DFT results

* RuRh [R-3m, rhombohedral]: MACE-MPA-0 (machine-learned potential) formation energy 0.07 eV/atom
* Sc₂PCl [Fmmm, orthorhombic]: DFT-LDA formation energy -1.41 eV/atom